First-principles data

crystal; symmetry; case; method; remark; result
gaseous W(CO)4(N2)⁺; -; cation of: tetracarbonyl(dinitrogen)tungsten; ωB97M-V//ωB97X-D3(BJ); -; spin degeneracy of the electronic ground state 2
bare Ru(0001); -; inhibitor layer of iodoethane (bound by EtI → C2H4* + I* + ½ H2), 1.57 nm² cell; r²SCAN+rVV10; "this method missed its lab check on layers' densities and losses; the first product reacted further"; saturated surface coverage, with filling stopped when sites run out or the energy gain per further molecule is more than 1.9 eV below that of the first 2.5 molecules per nm²
RuAl; Pm-3m; free-standing 0.63 nm thick (110) film, 3 atomic layers, with 7.9 F atoms/nm² adsorbed in an ordered layer on the top face, 300 K, current along [1-10]; r2SCAN; not checked against measurements; "G_ball/W 5.04 G₀/nm; ballistic conductance per unit area 0.617 ×10¹⁵ S/m²; bulk-normalized ballistic conductance per area 0.453; (σ/τ)/(σ/τ)_bulk at equal constant τ 0.278; fraction of the adsorbate-free film's ballistic conductance along the same lattice direction 0.718"
the gas-phase dissociative ionization e⁻ + HfHF → HfH + F⁺ + 2 e⁻; -; -; PBE0-D3(BJ)//ωB97X-D3(BJ); not checked against measurements; 0 K thermochemical threshold energy 24.18 eV